DFT results

| crystal | symmetry | method | MLIP-relaxed volume (no DFT relaxation) [A^3/atom] | E_f (MLIP energy and geometry, not DFT-relaxed) [eV atom⁻¹] | energy relative to competing phases from a machine-learning potential, on a geometry optimized with the potential but not with DFT [meV atom⁻¹] |
|---|---|---|---|---|---|
| tetragonal intermetallic Ta2Ru | P4/mmm | a learned potential, on a structure that the potential relaxed and DFT didn't | 16.37 | -0.305 | 26 |
| tetragonal Ba3Sr2Sc4WO13 | P4/mmm | a learned potential, on a structure that the potential relaxed and DFT didn't | 14.27 | -3.334 | 105 |
| hexagonal magnesium platinum silicide (Mg2Pt6Si) | P-62m | a learned potential, on a structure that the potential relaxed and DFT didn't | 14.64 | -0.543 | 147 |
| trigonal yttrium beryllium iridium oxide (Y7BeIr16O48) | P31m | a learned potential, on a structure that the potential relaxed and DFT didn't | 12.20 | -1.541 | 134 |
| KMo2O5 | P2/m | a learned potential, on a structure that the potential relaxed and DFT didn't | 11.58 | -2.070 | 48 |
| triclinic nickel boride (Ni31B30) | P1 | a learned potential, on a structure that the potential relaxed and DFT didn't | 8.09 | -0.159 | 85 |
| monoclinic MoZn4In8Sn3Sb15Te | Pm | a learned potential, on a structure that the potential relaxed and DFT didn't | 31.11 | -0.056 | 121 |
| SrV2F12 | C2/c | a learned potential, on a structure that the potential relaxed and DFT didn't | 13.30 | -2.962 | 12 |
| tetragonal yttrium bismuth nitride (Y2BiN) | P4/nmm | a learned potential, on a structure that the potential relaxed and DFT didn't | 22.80 | -1.455 | 47 |
| triclinic barium gold indium phosphide (Ba6AuIn4P7) | P1 | a learned potential, on a structure that the potential relaxed and DFT didn't | 29.60 | -0.867 | 88 |
| Sr2Sn2Sb2Te | R-3m | a learned potential, on a structure that the potential relaxed and DFT didn't | 32.75 | -0.923 | 10 |
| rhombohedral gold titanium molybdenum nitride (AuTiMo2N4) | R-3m | a learned potential, on a structure that the potential relaxed and DFT didn't | 10.66 | -0.534 | 185 |
| orthorhombic calcium manganese titanium oxide (CaMnTiO4) | Pmc21 | a learned potential, on a structure that the potential relaxed and DFT didn't | 11.00 | -2.984 | 62 |
| Cu2VO4 | I41/amd | a learned potential, on a structure that the potential relaxed and DFT didn't | 10.79 | -1.505 | 23 |
| trigonal intermetallic KTi9Sn2Bi3 | P-3m1 | a learned potential, on a structure that the potential relaxed and DFT didn't | 21.58 | -0.335 | -4 |
| rhombohedral V30SnC30H | R-3 | a learned potential, on a structure that the potential relaxed and DFT didn't | 9.00 | -0.383 | 135 |
| tetragonal NaZr2Ru2Ge2O | P4/nmm | a learned potential, on a structure that the potential relaxed and DFT didn't | 17.01 | -1.095 | 190 |
| tetragonal Zr2SiPSe2 | P-4m2 | a learned potential, on a structure that the potential relaxed and DFT didn't | 17.99 | -1.281 | -8 |
| tetragonal BiCu24As7S32 | P-42m | a learned potential, on a structure that the potential relaxed and DFT didn't | 18.26 | -0.279 | 17 |
| orthorhombic lanthanum yttrium tungsten nitride (LaY2W2N7) | Cmc21 | a learned potential, on a structure that the potential relaxed and DFT didn't | 13.10 | -1.161 | 24 |
| monoclinic SrSc2HfZrN5 | Cm | a learned potential, on a structure that the potential relaxed and DFT didn't | 12.55 | -1.772 | 97 |
| rhombohedral platinum boride (Pt3B) | R-3m | a learned potential, on a structure that the potential relaxed and DFT didn't | 13.06 | -0.102 | 53 |
| WNiIr | Ama2 | a learned potential, on a structure that the potential relaxed and DFT didn't | 13.40 | -0.181 | 59 |
| Ca3La2Co6 | R-3m | a learned potential, on a structure that the potential relaxed and DFT didn't | 23.59 | 0.023 | 54 |